When PtAlTe (P2_1/c, #14) is calculated with r2SCAN+rVV10, the computed band gap is 0.39 eV. We ran r2SCAN on a neutral missing Gd atom in GdNi3 (P3m1, #156) and found that its change of the net moment by a vacancy is -9.22 μB. We ran r2SCAN on the (110) surface of MgMo3B8 (C2/m) and found that its surface energy is 1.74 J/m². When Ca7Cu8NiO16 (Amm2, #38) is calculated with r2SCAN+U, the bulk modulus is 119 GPa. When Co3Ir (P2/c) is calculated with r2SCAN, the density is 12.98 g/cm³, the energy above competing phases is 53 meV/atom, the cohesive energy is 5.27 eV/atom and the states at Fermi level is 0.85 per eV per atom. We ran r2SCAN on the Sr4In2N(100) surface (I4_1/amd, #141) and found that its work function is 2.74 eV. When a neutral missing Bi atom in K3Bi3Se4S2 (P-3m1, #164) is calculated with r2SCAN, the change of the net moment by a vacancy is 1 μB. When the Zn3AsTe2(012) surface (P1, #1) is calculated with r2SCAN+rVV10, the surface energy is 0.48 J/m². When the (001) surface of Pb2(BF4)F3 (P-1) is calculated with r2SCAN+rVV10, the surface energy is 0.25 J/m². We ran r2SCAN on TmMoO4Cl (C2/m, #12) and found that its density is 5.20 g/cm³ and its energy above competing phases is -26 meV/atom. When the (21-1) surface of Ni5Ge3 (C2/c) (no spin) is calculated with r2SCAN, the surface energy is 1.64 J/m². We ran r2SCAN on SrCa(O2)(OH)2 (P2/m, #10) and found that its energy of formation is -2.02 eV per atom. We ran r2SCAN on Na14Li (I4/m, #87) and found that its volume is 36.6 Å³ per atom. When NaNb9C6S6 (P-31m, #162) is calculated with r2SCAN, the density is 5.46 g/cm³, the energy above competing phases is 29 meV/atom, the cohesive energy is 6.52 eV/atom and the states at Fermi level is 0.31 per eV per atom. When PbTb2I2 (P-3m1, #164) is calculated with r2SCAN+rVV10, the energy of formation is -1.26 eV per atom. When NiPd3Sb4 (P2/m, #10) is calculated with OFR2, the density is 9.24 g/cm³ and the states at Fermi level is 0.44 per eV per atom.